W₃Mo₅N₈ in Cm by PET-OMat-S (machine-learned potential) => volume 10.2 Å³/atom